Calculated properties

MgCdCu (P4/nmm) was studied in HSE06 hybrid DFT (remark: doubtful: it includes the strain energy of another functional's geometry), where its formation energy equals -0.07 eV per atom.
TiCuPt (P63/mmc) was studied in r2SCAN meta-GGA, where its formation energy equals -0.62 eV per atom.